adsorbed silicon atom on the Si-terminated surface of (001)-oriented C11b WSi2, bulk-truncated surface, most stable termination
functional: DFT (PBEsol)
remark: not checked against measurements; this ideal face wouldn't be stable in equilibrium; may not be converged with the cell's size
effective formation energy, measured from the perfectly stoichiometric bulk crystal at 300 °C: -0.97 eV

the Ti adatom on Si-terminated C49 TiSi2(110), top atoms shifted to the lowest form found in the cut's own cell
functional: RPBE
remark: not checked against measurements; its lowest form is Si vacancy plus Ti on Si's site plus 2 × Si adatom; a lower form of the defect may exist; uses lower magnetic states in which it wasn't relaxed; this form of the face wouldn't be stable in equilibrium
effective formation energy, measured from the perfectly stoichiometric bulk crystal at 300 °C: 1.04 eV

molybdenum adatom on the silicon-terminated (101) face of MoSi2 in the C11b structure, bulk-truncated surface, most stable termination
functional: RPBE
remark: not checked against measurements; this ideal face wouldn't be stable in equilibrium; may not be converged with the cell's size
effective formation energy, measured from the perfectly stoichiometric bulk crystal at 300 °C: 1.93 eV